At the PBEsol level, a (100) slab of orthorhombic In2AlN2As (Imm2) (5.5 Å thick film) shows an ionization potential (IP) of 5.2 eV.
According to LDA, a (010) slab of monoclinic Sc3NO3 (P2_1/m) (6.3 Å thick film) has an ionization potential (IP) of 5.2 eV.